LDA gives Nb2ZrS4Te2 (space group P-3m1) a D(E) averaged from about 0.2 eV below to about 0.2 eV above EF of 0.638 states/eV per atom.
PBEsol gives orthorhombic Pb2ZnTe3 (space group Immm) a D(E) averaged from about 0.2 eV below to about 0.2 eV above EF of 0.140 states/eV per atom.